formula; symmetry; system; theory; result; experiment
B2 ruthenium monosilicide; -; shear strain of +2.4% between the [001] and [110] directions; PET-OMat-S (machine-learned potential); "energy relative to the unstrained cell 1.984 meV/atom; shear stress 2.101 GPa"; -
titanium dioxide; P3₂21; -; HSE06; computed band gap 4.96 eV; TiO2 (anatase, I41/amd): band gap = 3.2 eV
Al4 Tb1 Y1; P6/mmm; -; PBEsol; volume 20.4 Å³ per atom; -
As4 Fe4 K1 Na1; Cmmm; moments aligned ferromagnetically; PBE; volume 18.9 Å³ per atom; -
Ag1 Cl6 In1 K1 Rb1; F4̄3m; -; mBJ; computed smallest direct gap 2.465 eV; -
4H-germanium; -; under biaxial strain of +2% in the (0001) plane; PW91; lowest optical phonon at the zone centre (negative if imaginary) 45.96 cm⁻¹; -
Li2 O2 Pb1; C2/c; -; PBE; electron effective mass 0.61 electron masses; -
Ge1 Hf1 Mg2 O6; R3; -; RPBE; electron effective mass 0.52 electron masses; -